Simulation summary

crystal	symmetry	case	theory	γ_surf [J/m^2]
ZrNbN2	P4/mmm	(110) surface	r2SCAN meta-GGA	1.4